a single Au adatom on Cu(100) under 1.5% of biaxial compression
functional: r2SCAN+rVV10
remark: this method missed its lab check on metal adatoms
adsorption energy relative to the free atom (negative = bound): -3.789 eV

lone Os ad-atom on Rh(100)
functional: DFT (PBEsol)
remark: the same calculation in r2SCAN+rVV10 missed its lab check on metal adatoms
adsorption energy relative to the free atom (negative = bound): -7.299 eV

a single N adatom on W(100)
functional: RPBE
remark: not checked against measurements
adsorption energy relative to the free atom (negative = bound): -6.799 eV

individual Ni adatom on Ti(0001) at +1.5% (tensile) in-plane biaxial strain
functional: RPBE
remark: the same calculation in r2SCAN+rVV10 missed its lab check on metal adatoms; the adatom is metastable, as it's lower once it enters or rearranges the surface
adsorption energy relative to the free atom (negative = bound): -4.358 eV

lone Ag ad-atom on Ta(100)
functional: RPBE
remark: the same calculation in r2SCAN+rVV10 missed its lab check on metal adatoms
adsorption energy relative to the free atom (negative = bound): -2.439 eV

lone Mg ad-atom on Mo(100)
functional: r2SCAN+rVV10
remark: this method missed its lab check on metal adatoms; the slab's magnetism may be an artefact
adsorption energy relative to the free atom (negative = bound): -2.449 eV

isolated Re adatom on F-passivated Si(111) with one F per top-layer Si atom
functional: HSE06+D3(BJ)//r2SCAN+rVV10
remark: the same calculation in r2SCAN+rVV10 missed its lab check on metal adatoms; the adatom is metastable, as it's lower once it enters or rearranges the surface; D3's coefficients switch near this geometry; an idealized termination
adsorption energy relative to the free atom (negative = bound): -3.166 eV

a single Ti adatom on monolayer h-BN under 1.5% of biaxial tension
functional: HSE06+D3(BJ)//r2SCAN+rVV10
remark: the same calculation in r2SCAN+rVV10 missed its lab check on metal adatoms
adsorption energy relative to the free atom (negative = bound): -0.735 eV

single S adatom on uncoated TaC(100)
functional: RPBE
remark: not checked against measurements
adsorption energy relative to the free atom (negative = bound): -3.804 eV

a single Cl adatom on bare NiAl(110)
functional: RPBE
remark: not checked against measurements
adsorption energy relative to the free atom (negative = bound): -2.818 eV

single Ni adatom on bare W-terminated WC(0001)
functional: r2SCAN+rVV10
remark: this method missed its lab check on metal adatoms
adsorption energy relative to the free atom (negative = bound): -4.547 eV

a single Mn adatom on Ru(10-10)
functional: DFT (PBEsol)
remark: the same calculation in r2SCAN+rVV10 missed its lab check on metal adatoms
adsorption energy relative to the free atom (negative = bound): -4.389 eV

a single F adatom on Pd(100)
functional: DFT (PBEsol)
remark: not checked against measurements
adsorption energy relative to the free atom (negative = bound): -3.746 eV

single Mo adatom on Al(111) with Zn in a quarter of its top layer
functional: r2SCAN+rVV10
remark: this method missed its lab check on metal adatoms; a lower site may have been missed; the adatom is metastable, as it's lower once it enters or rearranges the surface; the adatom is partly embedded, or the surface buckles under it; functionals disagree on its spin; the added element's arrangement is assumed
adsorption energy relative to the free atom (negative = bound): -2.842 eV

a single Ir adatom on Pt(111) under 3% of biaxial compression
functional: DFT (PBEsol)
remark: the same calculation in r2SCAN+rVV10 missed its lab check on metal adatoms
adsorption energy relative to the free atom (negative = bound): -5.251 eV

Pt/V(110) (single adatom)
functional: DFT (PBEsol)
remark: the same calculation in r2SCAN+rVV10 missed its lab check on metal adatoms
adsorption energy relative to the free atom (negative = bound): -7.466 eV